* In2Sc2YN5 (space group P-1, No. 2): r²SCAN+rVV10 (remark: doubtful: it includes the strain energy of another functional's geometry) ΔE relative to the C2/m configuration 9.138 meV atom⁻¹
* H2O (space group P42nm): r²SCAN+D3(BJ) c lattice constant 3.158 Å, volumetric mass density 1.689 g/cc, mean nearest-neighbour distance 0.984 Å, shortest H nearest-neighbour distance 0.984 Å, longest H bond length in the first coordination shell 0.984 Å [expt.: H2O (ice Ih, P63/mmc): density = 0.92 g/cm³ (273 K)]
* B2NP (space group P3m1, No. 156): RPBE hole effective mass (harmonic mean over directions) 0.326 m_e
* PbSn3S2Se2, sheet, strained +1.5% along both in-plane axes: PBE0@PBE calculated band gap Eg 2.40 eV
* Cd2RuLi (space group Fm-3m, No. 225): PBE bulk modulus 86 GPa
* 19H-carborundum: GFN1-xTB (tight binding) electron band mass 0.62 m_e [expt.: SiC (phase not stated): electron mass = 0.6 m_e]
* Ti2Ni2N3F3 (space group R3, No. 146): SCAN maximum local spin moment 1.565 Bohr magnetons
* strontium nitride bromide (space group R-3m, No. 166), in the unit cell of Sr2NCl: r²SCAN calculated minimum direct energy gap 2.074 eV
* Y2Sc3N5 (space group R-3m, No. 166), in the unit cell of Sc3In2N5: PBE mean nearest-neighbour distance 2.280 Å, average distance from the Y site to its 6 nearest neighbors 2.354 Å
* strontium tin oxide (space group P4/mbm, No. 127): PBEsol calculated band gap Eg 1.76 eV [expt.: SrSnO3 (perovskite, Pnma): optical gap = 4.06 eV]
* barium metatitanate (space group Pm-3m, No. 221), in the unit cell of PbTiO3: LDA ν_VRH 0.250, polycrystalline P-wave velocity 8.089 km/s, vt (polycrystal) 4.670 km/s, θD from elastic constants 678.6 K [expt.: unstrained BaTiO3 (P4mm): longitudinal speed of sound = 5.65 km/s (density 5.5 g/cm3), transverse speed of sound = 3.03 km/s (293 K, sample density 5.5 g/cm3); unstrained BaTiO3 (tetragonal, P4mm): Poisson's ratio = 0.332 (polycrystal, 293 K)]
* ZrSi2NbN4 (space group Cmmm): LDA (VWN) near-Fermi-level density of states (DOS, window half-width ≈ 0.2 eV) 0.393 states/eV per atom